[PBEsol on HSE06 geometries] monoclinic HfO2, complex of a Ti atom occupying a Hf lattice site and a Li interstitial defect, charge -1, spin 1, about C1 symmetry, nucleus: Hf with 7 O at 2.06 to 2.25 Å, 3.53 Å from the atom with the most spin (remark: hardly checked against measurements for such a metal; the isotropic part lacks core polarization): isotropic ¹⁷⁷Hf hyperfine coupling a = 5.02 MHz, axial ¹⁷⁷Hf hyperfine coupling b (A∥ = a + 2b) = -0.12 MHz